DFT results

With HSE, we obtain for tellurium occupying the antimony site at the boundary between the InAs layer and the underlying GaSb(001) (1.33×10¹⁴ per cm²) an interfacial segregation energy relative to bulk GaSb of -0.16 eV.
With r²SCAN, we obtain for C in place of Ge at the interface of GeO2 on Ge(001) (1.55×10¹⁴ per cm²) (remark: an idealized interface; this method failed its lab check) an impurity energy at the interface relative to the Ge interior of -0.79 eV and a dopant-induced potential step at the GeO2/Ge interface (positive when GeO2 bands rise relative to Ge) of 0.02 eV.
With HSE, we obtain for Pt substituting for Au at the Au(001)/β-Ga2O3(100) interface (2.83×10¹⁴ per cm²) (remark: an idealized interface; the same calculation in r2SCAN failed its lab check on Si and Ge) an impurity energy at the interface relative to the Au interior of 0.07 eV and a change in electron barrier height upon doping of -0.02 eV.
With r²SCAN, we obtain for Al_Si substitutional impurity at the MoSi2(001)∥Si(110) interface (1.59×10¹⁴ per cm²) (remark: the contact is strongly strained; the reference site may not be converged; an idealized interface; this method failed its lab check) an impurity energy at the interface relative to the Si interior of -1.47 eV, an interfacial segregation energy relative to bulk MoSi2 of -0.50 eV and a relative solute energy in bulk MoSi2 (solute in bulk Si taken as zero) of -0.97 eV.